Simulation summary

When antimony substituting for manganese (Sb_{Mn}) in Li2MnSnSe4 (space group I-4) (1 in 4) is calculated with r2SCAN (remark: doubtful: the moment doesn't fit the electron count, so bands are partly filled on this k-mesh), the net spin magnetisation per cell is 4.343 μ_B and the largest atomic spin magnetic moment is 4.428 μ_B.
We ran HSE06+D3(BJ) on Te substituting for Se (site 2 of 7) in V2Pt2SSe7 (space group Pm) (1 in 14) and found that its net spin magnetisation per cell is 4 μ_B and its largest atomic spin magnetic moment is 1.332 μ_B.
When Se replacing Ru (Se$_{\mathrm{Ru}}$) in B20 ruthenium monosilicide (1 in every 16 substituted) is calculated with revPBE0 (remark: doubtful), the net spin magnetisation per cell is 0.250 μ_B and the largest atomic spin magnetic moment is 0.098 μ_B.
When C substituting for N (next to 4 Sc and 2 Y) in YSc2N3 (space group Pmmn) (8.33% C) is calculated with PBEsol (remark: doubtful), the net spin magnetisation per cell is 0.273 μ_B and the largest atomic spin magnetic moment is 0.099 μ_B.
When Te<sub>Sb</sub> (site 2 of 2) in Rb<sub>3</sub>KAg<sub>2</sub>Sb<sub>2</sub> (space group Pm, No. 6) (1 in every 8 substituted) is calculated with PBEsol (remark: doubtful), the net spin magnetisation per cell is 0.121 μ_B and the largest atomic spin magnetic moment is 0.004 μ_B.
When a neutral N vacancy (site 1 of 5) in In4GaN5 (space group R3m) (30-atom cell) is calculated with PBEsol (remark: doubtful), the net spin magnetisation per cell is 0.250 μ_B and the largest atomic spin magnetic moment is 0.018 μ_B.
When Sb replacing Se (Sb$_{\mathrm{Se}}$) (next to 3 Mo) in MoWS$_2$Se$_2$ (space group P3m1, trigonal) (1 in every 8 substituted) is calculated with r2SCAN+D3(BJ) (remark: doubtful: the moment doesn't fit the electron count, so bands are partly filled on this k-mesh), the net spin magnetisation per cell is 0.813 μ_B and the largest atomic spin magnetic moment is 0.111 μ_B.
We ran LDA+U on Li replacing Ge (Li$_{\mathrm{Ge}}$) in tetragonal germanium dioxide (1 in every 8 substituted) (remark: doubtful: the moment doesn't fit the electron count, so bands are partly filled on this k-mesh) and found that its net spin magnetisation per cell is 1.966 μ_B and its largest atomic spin magnetic moment is 0.257 μ_B.
We ran r2SCAN on W replacing Si (W$_{\mathrm{Si}}$) in cubic calcium metasilicate perovskite (space group Pm$\bar{3}$m, cubic) (1 in every 8 substituted) and found that its net spin magnetisation per cell is 2 μ_B.
We ran r2SCAN on neutral Zn on the In site (Zn$_{\mathrm{In}}$) (site 1 of 2) in SnIn$_2$ZnO$_6$ (space group R3, rhombohedral) (periodic cell with 40 atoms) and found that its net spin magnetisation per cell is 1 μ_B and its largest atomic spin magnetic moment is 0.110 μ_B.
When Pt replacing Si (Pt$_{\mathrm{Si}}$) in SiC$_2$N$_4$ (space group Pn$\bar{3}$m, cubic) (1 in every 8 substituted) is calculated with vdW-DF-C09, the net spin magnetisation per cell is 4 μ_B and the largest atomic spin magnetic moment is 1.628 μ_B.
We ran r2SCAN+rVV10 on Sn replacing W (Sn$_{\mathrm{W}}$) (next to 6 Te) in Mo$_2$W$_2$STe$_7$ (space group P3m1, trigonal) (1 in every 6 substituted) (remark: doubtful: the moment doesn't fit the electron count, so bands are partly filled on this k-mesh) and found that its net spin magnetisation per cell is 0.951 μ_B and its largest atomic spin magnetic moment is 0.301 μ_B.
When As substituting for W (5-fold site) in La2W2O9 (space group P-1) (1 in 4) is calculated with r2SCAN+rVV10, the net spin magnetisation per cell is 1 μ_B and the largest atomic spin magnetic moment is 0.537 μ_B.
We ran PBEsol+D3(BJ) on a neutral Li interstitial defect (Li$_{\mathrm{i}}$) in CaSb$_2$O$_4$ (space group C2/m, monoclinic) (periodic cell with 28 atoms) and found that its net spin magnetisation per cell is 0.999 μ_B and its largest atomic spin magnetic moment is 0.235 μ_B.
When neutral interstitial As (As$_{\mathrm{i}}$) in AlIn$_2$PAs$_2$ (space group P1, triclinic) (periodic cell with 24 atoms) is calculated with PBEsol (remark: doubtful), the net spin magnetisation per cell is 0.122 μ_B and the largest atomic spin magnetic moment is 0.022 μ_B.
We ran M05-2X on a neutral C vacancy in HgC4N2H4Br2 (space group C2/m) (26-atom cell) (remark: doubtful: the cell's symmetry or starting geometry may have kept it from a lower structure) and found that its net spin magnetisation per cell is 2 μ_B.